PET-MAD-S 1.6 (machine-learned potential) gives a neutral niobium-on-tungsten antisite in NbSe<sub>8</sub>TiW<sub>2</sub> [P-6m2] (36-atom cell, from the pure elements) (remark: doubtful: it includes the strain energy of another functional's geometry) a defect formation enthalpy ΔH<sub>f</sub> of -1.21 eV.
r2SCAN meta-GGA predicts that a neutral O interstitial in SrW4O12 [Im-3m] (34-atom cell, from the pure elements) has a defect formation enthalpy ΔH<sub>f</sub> of 4.56 eV.
HSE06 hybrid DFT gives a neutral vacancy on the tellurium sublattice (next to 1 Bi, 3 In and 2 Sb) in BiIn<sub>2</sub>SbTe<sub>4</sub> [P2/m] (32-atom cell, from the pure elements) (remark: doubtful: it includes the strain energy of another functional's geometry) a defect formation enthalpy ΔH<sub>f</sub> of 1.06 eV.
DFT (PBEsol) predicts that a neutral vacancy on the tin sublattice (site 2 of 3) in GeSn [P-1] (24-atom cell, Ge-rich) has a defect formation enthalpy ΔH<sub>f</sub> of 1.99 eV.
SevenNet-l3i5 (machine-learned potential) predicts that a neutral interstitial boron atom in Al<sub>3</sub>Au<sub>7</sub>La<sub>2</sub> [P2/m] (24-atom cell, from the pure elements) has a defect formation enthalpy ΔH<sub>f</sub> of 1.34 eV.
r2SCAN+SOC gives a neutral tantalum-on-silicon antisite (next to 1 Nb, 5 Si, 1 Ta and 3 W) in NbSi<sub>6</sub>TaW [Fmm2] (27-atom cell, from the pure elements) (remark: doubtful: it includes the strain energy of another functional's geometry) a defect formation enthalpy ΔH<sub>f</sub> of 1.84 eV.
SCAN+rVV10 gives a neutral antimony-on-gallium antisite (site 1 of 2) in AlGaSb<sub>2</sub> [C222] (24-atom cell, from the pure elements) (remark: doubtful: it includes the strain energy of another functional's geometry) a defect formation enthalpy ΔH<sub>f</sub> of 1.77 eV.
DFT (PBEsol) predicts that a neutral vacancy on the phosphorus sublattice (site 1 of 2) in As<sub>4</sub>In<sub>7</sub>P<sub>2</sub>Sb [R3m] (42-atom cell, from the pure elements) (remark: doubtful: it relaxed to a cell whose proportions differ from the given one's by over 8%) has a defect formation enthalpy ΔH<sub>f</sub> of 2.22 eV.
HSE06 hybrid DFT predicts that a neutral cadmium-on-mercury antisite in CdHgTe<sub>4</sub>Zn<sub>2</sub> [Amm2] (32-atom cell, from the pure elements) (remark: doubtful: it includes the strain energy of another functional's geometry) has a defect formation enthalpy ΔH<sub>f</sub> of -0.63 eV.
HSE06 hybrid DFT predicts that a neutral aluminum-on-indium antisite (site 1 of 2) in AlIn<sub>2</sub>N<sub>3</sub> [P6<sub>3</sub>mc] (48-atom cell, from the pure elements) (remark: doubtful: it includes the strain energy of another functional's geometry) has a defect formation enthalpy ΔH<sub>f</sub> of -3.06 eV.
optB88-vdW gives a neutral vacancy on the silicon sublattice in C<sub>2</sub>HfSi [Pmc2<sub>1</sub>] (32-atom cell, from the pure elements) (remark: doubtful: it includes the strain energy of another functional's geometry) a defect formation enthalpy ΔH<sub>f</sub> of 4.33 eV.
DFT (PBEsol) gives a neutral vacancy on the aluminum sublattice in AlCu<sub>2</sub>InO<sub>4</sub> [C2/m] (32-atom cell, from the pure elements) a defect formation enthalpy ΔH<sub>f</sub> of 8.69 eV.
vdW-DF2 predicts that a neutral vacancy on the bismuth sublattice in BiIn<sub>3</sub>Te<sub>4</sub> [I4/mmm] (32-atom cell, from the pure elements) (remark: doubtful: it includes the strain energy of another functional's geometry) has a defect formation enthalpy ΔH<sub>f</sub> of -0.56 eV.
SevenNet-l3i5+D3(BJ) (machine-learned potential) predicts that a neutral bromine-on-sodium antisite (site 1 of 2) in Br<sub>6</sub>CdNa<sub>2</sub>Sn [R3] (30-atom cell, from the pure elements) has a defect formation enthalpy ΔH<sub>f</sub> of 3.22 eV.
DFT (PBEsol) predicts that a neutral Ga interstitial in Sr2IrGa2 [C2/m] (30-atom cell, from the pure elements) has a defect formation enthalpy ΔH<sub>f</sub> of 0.51 eV.
r2SCAN meta-GGA predicts that a neutral vacancy on the gallium sublattice (site 1 of 2) in Al<sub>3</sub>As<sub>7</sub>Ga<sub>4</sub> [R3] (56-atom cell, from the pure elements) (remark: doubtful) has a defect formation enthalpy ΔH<sub>f</sub> of 4.07 eV.